With r2SCAN+U, we obtain for Gd<sub>4</sub>Cr<sub>4</sub>O<sub>11</sub> (gadolinium chromium oxide) [P1] an average volume per atom of 12 Å³ per atom. Calculations on AgPuRuO<sub>6</sub> (silver plutonium ruthenium oxide) [C2/c] with r2SCAN+U yield an average volume per atom of 13 Å³ per atom. Calculations on KRh2SbP [I4mm] with r2SCAN yield a free-carrier plasma energy without interband screening of 3.21 eV, a lowest of the three principal unscreened plasma energies of 1.11 eV, a lowest-energy plasmon of 6.13 eV, a solar absorptivity of the opaque material of 59 %, a T<sub>lum</sub> (film thickness 10 nm) of 30 % and a hyperbolic bandwidth of 0.04 eV. With r2SCAN+rVV10, we obtain for NbTe2 [P-6m2] a magnetic polarization J of 0.060 T and an electron spin polarisation at ε<sub>F</sub> of -25 %. Calculations on the Hf-Zr-Nb-Au compound HfZrNbAu [P4mm] with r2SCAN yield a Bader partial charge averaged over Hf sites of 1.02 e, a Bader partial charge averaged over Zr sites of 1.09 e, a Bader partial charge averaged over Nb sites of -0.55 e and a Bader partial charge averaged over Au sites of -1.56 e. With r2SCAN, we obtain for Y3Mg3RhZn2 [P-62m] a calculated E<sub>g</sub> of 0.0 eV. Calculations on the Gd-Mg-Zn compound GdMgZn<sub>2</sub> [Fm-3m] with r2SCAN yield a magnetic moment of 0.0 Bohr magnetons per atom. With r2SCAN+rVV10, we obtain for C21H13BF2N2S [P-1] an electron band mass of 4.40 mₑ. Calculations on In(TeO3)F [P21/c] with GW (G0W0 from r2SCAN) yield a calculated E<sub>g</sub> of 5.6 eV. With r2SCAN, we obtain for Bi<sub>4</sub>O<sub>5</sub>I<sub>2</sub> [P2<sub>1</sub>] an electron band mass of 0.68 mₑ. Calculations on C20H16N6O8S2 [P-1] with r2SCAN+rVV10 shifted to the HSE06 gap yield a static index of refraction (electronic only) of 1.90, an ion-clamped dielectric constant of 3.61, a RI at 589 nm of 2.03, a birefringence in the long-wavelength limit of 0.556, a birefringence value (Δn) at λ = 589 nm of 0.747 and a direct-transition absorption onset at α = 1 × 10⁴ cm⁻¹ of 2.25 eV. With r2SCAN+U, we obtain for LiCaVF6 [P312] a valence-band effective DOS at 300 K of 2.5e+21 cm⁻³ and a valence-band separation E<sub>v1</sub> − E<sub>v2</sub> within the VBM spin channel of 0.00 eV. With r2SCAN, we obtain for Heusler Au2ZrIn [Fm-3m] a DOS at E<sub>F</sub> with SOC of 0.31 per eV per atom. Calculations on Cs<sub>2</sub>Rb<sub>3</sub>H<sub>5</sub> (cesium rubidium hydride) [C2/m] with r2SCAN+rVV10 yield an energy above hull (E<sub>hull</sub>) of 27 meV/atom, a cohesive energy of 1.83 eV per atom and a density ρ of 3.07 g cm⁻³. With r2SCAN + spin-orbit coupling, we obtain for C<sub>24</sub>H<sub>30</sub>Cl<sub>2</sub>N<sub>2</sub>O<sub>6</sub> [P-1] a valence-band spin-splitting energy of 0.00 meV, a valence-band spin-splitting strength α<sub>v</sub> of 0.00 eV Å, a conduction-electron spin splitting of 0.00 meV and a spin-splitting parameter α of the conduction band of 0.00 eV Å. Calculations on Rb<sub>3</sub>NaMn<sub>2</sub>O<sub>8</sub> (rubidium sodium manganese oxide) [P-3m1] with r2SCAN+U yield a site-projected magnetic moment of Mn of 0.81 Bohr magnetons.